Simulation summary

Crystal & Symmetry & Case & Method & Remark & Result \\
\hline
OH-terminated α-cristobalite SiO$_2$(101) with 4.9 single Si-OH groups per nm² & - & band of the antisymmetric Si-O stretch of O bonded to C and Si (mixed with the O-C stretch of CH3 bonded to O; 2 modes per cell) at the reacting site after the step O-H* + Si(nPr)(OMe)3 → O-Si(OMe)3* + C3H8, A$_{cell}$ = 1.6 nm² & PBEsol & not checked against measurements; the product may have lower forms; rough, from few k-points & infrared intensity per cell, sum of the two in-plane polarizations 160 km/mol \\
clean m-HfO$_2$(-111) & - & C atom (in C2H6ClSi; bonded to 3 H and Si; one of 2 alike) of reacted SiMe2Cl2 (split into C2H6ClSi (on Hf and O) and Cl (on Hf)), 0.76 nm⁻² coverage & HSE06 ΔSCF on r2SCAN+rVV10 geometries & its lab check passed, but had no case like this; other products may be lower & C 1s binding energy (referenced to the vacuum level of the adsorbate-free surface, calibrated to one measured line) 289.82 eV \\
Si$_{32}$C$_{16}$O$_{48}$H$_{32}$ model of organosilicate glass (SiCOH) in which one bridge in four is CH$_2$ & - & reaction Si-O + CH3OH → Si-OCH3 + H-O of one molecule with one Si-O bond, molecule-free structure, typical 1.62 Å bond, attacked Si 3×O + 1×C, leaving O 2×Si at 143° to the bond & r2SCAN+rVV10 & the glass is a bond-switching model & QTAIM charge of the attacked Si center 3.16 e; net atomic charge of the leaving O from Bader analysis -1.65 e \\
Ta$_{24}$Ti$_{36}$N$_{40}$ with an amorphous structure & - & melt-and-quench method & PBEsol & a learned potential made the glass & smallest distance between two tantalum atoms 2.57 Å; closest Ta···Ti contact 2.54 Å; closest Ta···N contact 1.96 Å; smallest distance between two titanium atoms 2.49 Å; closest Ti···N contact 1.87 Å; smallest distance between two nitrogen atoms 2.49 Å \\
wurtzite gallium(III) nitride & No. 186 & N$_{\mathrm{i}}$-Fe$_{\mathrm{Ga}}$ associate, charge -1, spin 3/2, about Cs symmetry, nucleus: Ga with 4 N at 1.86 to 1.94 Å, 3.35 Å from the atom with the most spin, mean of 2 alike & HSE06 & the isotropic part lacks core polarization & gallium-69 hyperfine parameter along the principal axis of weakest coupling 15.9 MHz; ⁶⁹Ga A-tensor eigenvalue of intermediate magnitude 17.0 MHz; principal value of A(⁶⁹Ga) with the greatest magnitude 19.8 MHz \\
HfCp2Cl adsorbed on Hf/N-terminated HfN(100) & - & - & r2SCAN+rVV10//rev-vdW-DF2 & the same calculation in rev-vdW-DF2 missed its lab check & formation energy referenced to solid Hf and gas-phase CH$_4$, HCl and H$_2$ 7.06 eV \\
tetragonal polymorph of Hf$_{0.5}$Zr$_{0.5}$O$_2$ (P42/nmc) with 6.25% of its cation sites taken by Al and 6.25% by Ta & - & ε$_{xx}$ = ε$_{yy}$ = 0% referred to the polar phase's (001) plane, this phase's own lowest-energy orientation, one SQS realization, Hf$_{14}$Zr$_{14}$Al$_2$Ta$_2$O$_{64}$ & HSE06 on r2SCAN+rVV10 geometries & the same calculation in r2SCAN+rVV10 missed its lab check; the tetragonal cell is distorted, and is tetragonal only on average & energy difference from the polar Pca2_1 film, E − E$_{film}$(Pca2_1) 15.8 meV per formula unit \\
OH-terminated amorphous InGaZnO$_4$ (6.9 OH nm⁻²) & - & reaction O-H* + GaEt3 → O-GaEt2* + C2H6 (first ligand exchange), lateral cell size 1.16 nm² & HSE06-D3(BJ)//r2SCAN+rVV10 & not checked against measurements; one patch of a glass that a learned potential made & initial-state adsorption energy ΔE$_{ads}$ (negative if energetically favourable) -1.55 eV; reaction energy from separated reactants to separated products -2.27 eV; final-state energy with the by-product desorbed, referenced to the isolated reactants (best site found) -2.32 eV; reaction energy ΔE from non-interacting reactants to adsorbed products, desorption not included -2.61 eV; energy required to desorb the gaseous product 0.34 eV \\
Re substituted at the Mo position in non-crystalline Mo$_2$C & - & mean value over the sites sampled & PBEsol on r2SCAN geometries & not checked against measurements; a learned potential made the glass & substitution energy with bulk Re and bulk Mo as reference states 0.24 eV \\
wurtzite aluminum nitride & No. 186 & Pt$_{\mathrm{Al}}$, charge 0, spin 3/2, about C3v symmetry, nucleus: Al with 4 N at 1.87 to 1.89 Å, 3.1 Å from the atom with the most spin, mean of 3 alike & r2SCAN on HSE06 geometries & - & aluminum-27 nuclear quadrupole coupling eQV_zz/h 2.59 MHz; N↑ − N↓ in the atom's Voronoi cell 0.008 electrons \\
cubic gallium(III) phosphide & - & Pd$_{\mathrm{Ga}}$, spin magnetic moments of 2 and 3 μB in charge states +1 and 0, respectively & HISS & the spin is unsure; such values missed their lab check & E$_{em}$ for electron capture at q = +1 (vertical, if radiative) 2.25 eV; vertical optical ionization energy, electron to the conduction band, initial charge state 0 2.53 eV; vertical photoionization energy for hole emission from charge state +1 0.29 eV \\
amorphous In-Zn-O with In:Zn = 1:1 & - & O atom (bonded to 2 In and 2 Zn; 3.82 Å from the defect) at interstitial H (charge +1; as a hydroxyl; nearest metals Zn at 2.3 Å, Zn at 2.3 Å, Zn at 2.6 Å, In at 2.6 Å and In at 2.8 Å) & LAK on r2SCAN geometries & such values missed their lab check; a learned potential made the glass & C_Q(¹⁷O) 3.21 MHz \\